Q: What does PBEsol give for Tl2SnH5F (I4mm)?
A: The onset energy of strong light absorption (abs. coeff. 10/μm) is 2.858 eV, the reflectance at 589 nm is 23.62 %, the optical constant n at 589 nm is 2.873, the imaginary refractive index (589 nm) is 0.214, the optical constant n at 193 nm is 1.322 and the imaginary refractive index (193 nm) is 2.102.